First-principles data

crystal & space group & case & method & remark & result \\
\hline
the gas-phase dissociative ionization e⁻ + SiOBr → SiBr⁺ + O + 2 e⁻ & - & - & r2SCAN-D4//ωB97X-D3(BJ) & not checked against measurements & 0 K thermochemical threshold energy 13.24 eV \\
copper (Cu) & Fm$\bar{3}$m & (110) equi-biaxial tensile straining with free Poisson relaxation perpendicular to the plane & PBEsol & past the first instability in r2SCAN & average in-plane true stress at 20% biaxial strain 25.9 GPa; average in-plane true stress at 22% biaxial strain 25.9 GPa; average in-plane true stress at 24% biaxial strain 25.7 GPa; average in-plane true stress at 26% biaxial strain 25.2 GPa \\
CaNi2Si & P63/mmc & - & r²SCAN & not checked against measurements & squared Drude plasma frequency (ħω_p)² along a 43.2 eV²; square of the intraband plasma energy along the c axis 7.30 eV² \\
gaseous Ru(NH2NH)(C2H5)(CO)2 & - & - & ωB97X-D3(BJ) & - & permanent dipole moment 4.06 D \\